Computed values

We ran harmonic transition-state theory on RPBE//rev-vdW-DF2 on CH3OH* → CH2OH* + H* on Mo(321) precovered with 6.3 I/nm² (in-plane cell area 1.11 nm²) (remark: the layer rearranges into a higher form than its reference, and a lower one may exist) and found that its log10 of the forward rate constant in s⁻¹ (200 °C) is 0.3, its log10 of the forward rate constant in s⁻¹ (300 °C) is 2.4, its log10 of the forward rate constant in s⁻¹ (400 °C) is 3.9, its log10 of the backward rate constant in s⁻¹ (300 °C, per site at unit coverages) is 4.8 and its log10 of the reaction probability per collision from the gas (300 °C, if the layer doesn't block it) is -14.5.

When the reaction Si-CH3 + H2S → Si-SH + CH4 of one molecule with one Si-CH3 bond in organosilicate glass (SiCOH) with one methyl group to each Si (modelled as Si22C22O33H66) (at one 1.84 Å bond picked as typical, with the attacked Si bonded to O at 1.63, O at 1.63, O at 1.63 and C at 1.84 Å, and the leaving C to 3 H and 1 Si at angles of 111°, 111° and 111° to the bond) is calculated with r2SCAN+rVV10 (remark: this method missed its lab check on reaction energies; the glass is a bond-switching model), the free energy of reaction (each gas at 1 bar, with the by-product removed to the gas, 25 °C) is -0.54 eV, the free energy of reaction (each gas at 1 bar, with the by-product removed to the gas, 400 °C) is -0.46 eV and the free energy of reaction (each gas at 1 bar, with the by-product removed to the gas, 900 °C) is -0.34 eV.

We ran spin-polarized r2SCAN+rVV10 on geometries relaxed without spin on a polar Pca2_1 Hf0.5Zr0.5O2(001) slab between two RuAl(110) electrodes held at the same potential (8 cation planes thick, ordered alloy, CsCl-type RuAl strained to fit the film, abrupt single-domain model, polarization counted from cubic fluorite, with 1/2 O removed for each outermost cation at its top interface, at the top electrode) (remark: the same calculation in r2SCAN+rVV10 missed its lab check; includes any change in the interface's bonding) and found that its change in the electron barrier on polarization switching (pointing away from the electrode minus toward it) is -0.21 eV.

When a regular Si-O bond near the interface of monoclinic HfO2(001) on amorphous SiO2 (0.6 Å into the amorphous SiO2 from interface 1, total charge 0, reaction: Si-O + HF → Si-F + H-O) is calculated with RPBE (remark: one path at one site in one model; the bonds that change differ from those named; an end point may not be fully relaxed; not checked against measurements), the energy of the initial state relative to the neutral site alone and HF in the gas is -0.08 eV and the energy of the transition state relative to the neutral site alone and HF in the gas is 1.74 eV.

We ran PBEsol on the band of the C-C stretch of CH bonded to two C and Ir (mixed with the bend of CH bonded to two C and Ir; the lower in wavenumber of 2 such; one mode per cell) at the reacting site after the step RuCp2 → Ru(C5H5)* + C5H5* on Ir(111)-(2×2)-O (fcc hollow, 1/4 ML) (in-plane cell area of 1.0 nm²) (remark: the product may have lower forms) and found that its mean length of the stretching bonds is 1.476 Å.

When gaseous InHI2 (name: hydridodiiodoindium) is calculated with binary-encounter-Bethe (BEB) theory on Hartree-Fock orbitals with an ωB97M-V threshold (remark: this method missed its lab check), the peak total electron-impact ionization cross section is 14.5 Å².

We ran RPBE ΔSCF on r2SCAN+rVV10 geometries on an S atom (bonded to H and C, and to Ni of the surface) of intact adsorbed BuSH on bare NiSi(010), in the setting Pnma, whose b is the shortest axis (coverage 0.89 per nm²) (remark: its lab check passed, but had no case like this; the thin slab distorts; the surface is metastable, as it has a lower form; at best metastable, as a reacted form is lower) and found that its core-level S 2p3/2 binding energy (from the Fermi level, calibrated to one measured line) is 163.67 eV.

When interstitial Mo in amorphous TiSi2O6 (q = +3 e, Fermi level in mid-gap, arithmetic mean over the global-minimum sites of the cells) is calculated with DD-PBE0 on r2SCAN geometries (remark: not checked against measurements; a learned potential made the glass), the solution energy (against a free Mo atom) is -4.91 eV.

When the band of the umbrella of CH3 bonded to N (mixed with the antisymmetric deformation of CH3 bonded to N; 8 modes per cell) at the reacting site after the step Ti(NMe2)4 → Ti(NMe2)3* + NMe2* on Ru(0001)-(2×2)-O (hcp hollow, 1/4 ML) (in-plane cell area of 1.0 nm²) is calculated with r2SCAN+rVV10 (remark: such values missed their lab check in r2SCAN+rVV10; the product may have lower forms), the harmonic wavenumber of the band's lowest mode is 1379 cm-1 and the harmonic wavenumber of the band's highest mode is 1440 cm-1.

When a scandium–niobium defect pair (Sc(Hf)–Nb(Hf)) in monoclinic HfO2 (P2_1/c) (charge +1, spin 1/2, about C1 symmetry, nucleus: Hf with 7 O at 2.05 to 2.23 Å, 2.23 Å from the atom with the most spin) is calculated with r2SCAN on HSE06 geometries, the net spin on the atom (in its Voronoi cell) is -0.012 electrons.

We ran PBEsol on rescaled r2SCAN geometries on an additional Ar atom in a-TiSi (avg. over cells, w/o ZPE) (remark: not checked against measurements; the chain of hops may not join up in DFT; for H in metallic glasses such barriers are mostly above the measured ones; a learned potential made the glass) and found that its activation energy of permeation (per atom, from Ar gas) is 7.02 eV.

When a freestanding ZrO2 membrane with (-111) faces and 6 cation layers, derived from the monoclinic P21/c polymorph (with 2 H2O taken up on each face, doped with 1 Ti for Zr per 44 Å² cell, dopants in the outermost cation layer) is calculated with LDA on r2SCAN+rVV10 geometries (remark: not checked against measurements), the solution energy (taking up rutile TiO2 and giving off monoclinic ZrO2) is 0.187 eV per Ti.

We ran r2SCAN molecular dynamics on a recoiling Te atom in Sb2Te3 (tetradymite structure, recoiling atom with 3 Sb bonds, 140-atom supercell, 0 K, at the r2SCAN+rVV10 lattice, PKA moving along [0.93 -1 0.07 -0.01], 36° from the nearest bond, trajectory line 1.8 Å from the Sb atom 2.4 Å ahead, single trajectory, PKA energy 8.29 eV) and found that its potential energy over the perfect crystal's (at 81.26 fs) is 4.10 eV, its potential energy over the perfect crystal's (at 118.36 fs) is 5.25 eV, its potential energy over the perfect crystal's (at 177.77 fs) is 6.47 eV, its potential energy over the perfect crystal's (at 267.77 fs) is 5.81 eV, its potential energy over the perfect crystal's (at 395.27 fs) is 5.14 eV and its potential energy over the perfect crystal's (at 590.27 fs) is 5.32 eV.

When an ordered monolayer of the alcohol C12H26O (R-OH → RO* + H*, R = dodecyl, H* on a surface anion) on bare wurtzite ZnO(10-10) is calculated with rev-vdW-DF2 (remark: not checked against measurements; a small difference, which magnifies errors; at one density or more, protons moved, so the layer isn't quite the equation's product), the reaction energy per added molecule (on going from 2.98 to 3.98 per nm², negative if favourable) is -2.4 eV and the reaction energy per added molecule (on going from 3.98 to 4.47 per nm², negative if favourable) is -2.0 eV.

When [Zr(C3H7NO2)(OH)4(H2O)] dissolved in water (distorted octahedral, singlet, ligand bound by 1 carboxyl O, protonated at amine N; ligand, in any protonation state: β-alaninate) is calculated with B3LYP-D4/C-PCM with no outer waters, the O-H bond length of the most positive H is 0.971 Å, the zero-point energy is 484.5 kJ/mol and the coordination number of Zr is 6.

When the reaction B2H6(g) → BH3* + BH3(g) (dissociative adsorption; one BH3 stays on the Ge atom) at the two atoms of one dimer (bare Ge and bare Sn) on otherwise H-covered Ge(001)-2×1 (2.56 nm² cell) is calculated with rev-vdW-DF2//r2SCAN+rVV10 (remark: not checked against measurements), the adsorption energy before reaction (negative if bound) is -0.29 eV, the reaction energy (from the separated reactants to the separated products) is 1.13 eV and the reaction energy (from the separated reactants to the separated products, at the best site found) is 0.97 eV.